First-principles data

bare amorphous HfO2, top Hf atom (originally bonded to 5 O) carrying 2 acac (the surface has 2 H on its O atoms), 1.19 nm² cell / r2SCAN+rVV10 (remark: a state may be metastable; crowded by its periodic images; one patch of a glass that a learned potential made) / atoms-in-molecules (AIM) Bader charge of Hf 2.77 e / overall QTAIM (Bader) charge of the ligands -1.45 e / outward movement of the Hf atom 0.31 Å / shortest Hf–surface bond length 2.07 Å / remaining back-bond count of the Hf atom to the surface 5